First-principles data

Crystal, Space group, System, Functional, Result
LiLaTe2, "R-3m, #166", -, r²SCAN, heat of formation -1.6 eV/atom
ordered In0.5Ga0.5P, "Pmm2, #25", -, GGA-PBEsol, mass per unit volume 5.556 g/cm³; mean nearest-neighbour (NN) spacing 2.644 Å; unit cell dimension a 5.151 Å; cell length b 5.157 Å; length of lattice vector c 2.774 Å; average of the 6 shortest interatomic distances from the P site 2.687 Å
Bi2TeI, R-3m, -2.4% biaxial strain in the (0001) plane, SevenNet-l3i5+D3(BJ) (machine-learned potential), average volume per atom 36 Å3/atom
ordered AgI2Br0.5Cl0.5, "Pm, #6", -, r²SCAN, electron effective mass m* 0.64 m_e